Computed values

Compound	Case	Functional	Remark	Result
initially bare Si(100), with buckled dimers (p(2×2)), then modified (added Cl: 13.5 per nm²)	recoil ejection of Cl from the surface, kick along the outward normal to the Cl atom, which has 1 Cl-Si bond to the surface and is outermost, 1.18 nm² cell at 0 K	r2SCAN	this method missed its lab check on differences between elements' cohesive energies	frozen-atom removal energy (to take neutral Cl far away with every atom frozen) 4.35 eV
α-quartz SiO2(0001) with 9.7 geminal silanols per nm², then modified (added HCl: 0.7 per nm²)	recoil ejection of HCl from the surface, kick along the outward normal to the group HCl as a whole, which has no covalent bonds to the surface and whose Cl is outermost, 1.44 nm² cell at 0 K	PBEsol on r2SCAN geometries	not checked against measurements	frozen-atom removal energy (to take neutral HCl far away with every atom frozen) 0.62 eV